Simulation summary

At the r2SCAN+rVV10 level, a shorted capacitor of polar (Pca21) Hf0.5Zr0.5O2 (111) between Ru(0001) electrodes (6 cation planes thick, ordered alloy, hcp Ru strained to fit the film, abrupt single-domain model, polarization counted from cubic fluorite, with 1/2 O added and 1/2 H added for each outermost cation at its top interface, polarized away from the top interface, at the interface that the polarization points toward) (remark: not checked against measurements) shows an areal density of contacts from the film's O to the electrode's Ru of 6.6 per nm², a shortest length of contacts from the film's O to the electrode's Ru of 2.04 Å, a mean length of contacts from the film's O to the electrode's Ru of 2.08 Å, an areal density of contacts from the film's Zr to the electrode's Ru of 17.7 per nm², a shortest length of contacts from the film's Zr to the electrode's Ru of 2.97 Å and a mean length of contacts from the film's Zr to the electrode's Ru of 3.42 Å.